compound  symmetry  functional  remark  formation energy [eV/atom]
TiAg8  I4/mmm  PBEsol  -  0.1
Au5Al2  C2/c  PBEsol  -  -0.3
MgRhCuZn  Pmmm  PBEsol  -  -0.3
VMo5Ge2  P-4m2  RPA@r2SCAN  -  -0.2
Pb3Mg2S5  I4/mmm  vdW-DF2  doubtful: it includes the strain energy of another functional's geometry  -1.0
Pt5Rh2Al7  Cmmm  PET-OMat-S (machine-learned potential)  -  -1.0
TaRu6Al5  Cmmm  r2SCAN  -  -0.8
Pb2Al2O5  Immm  MACE-MPA-0 (machine-learned potential)  -  -2.0
AlIn2N2P  Imm2  MS-PBEl  -  -0.2
MgHf2Ni4Al  P-3m1  HSE06  doubtful: it includes the strain energy of another functional's geometry  -0.5
TlPbSbBr6  P312  SCAN+rVV10  -  -1.0
C12H8AgN5S3  C2  r2SCAN  doubtful: it includes the strain energy of another functional's geometry  0.1
Sc4Sb2PSe  P4/mmm  r2SCAN+rVV10  doubtful: it includes the strain energy of another functional's geometry  -1.4
Nb5Ge  P-62m  MACE-MPA-0 (machine-learned potential)  -  0.0
Cr3Ge  P63/mmc  LDA  -  0.0
double perovskite barium zinc tungstate  -  rSCAN  doubtful: it includes the strain energy of another functional's geometry  -2.7
LaPdAl5  P4/mmm  PET-OMat-S (machine-learned potential)  -  -0.5
hafnium germanate (HfGeO4)  P21/c  LDA  doubtful: it includes the strain energy of another functional's geometry  -2.9
Hf5Se4  I4/m  r2SCAN  -  -1.1
TiWNi2Si4  P2/m  r2SCAN  -  -0.3
Ag4SnGeSe2Te4  Cm  PBEsol  -  -0.1
InSnO3  P-31m  SevenNet-l3i5 (machine-learned potential)  -  -1.4
orthorhombic molybdenum digermanide  -  r2SCAN  -  -0.1
RbCoO2  P63/mmc  mBEEF  -  -1.3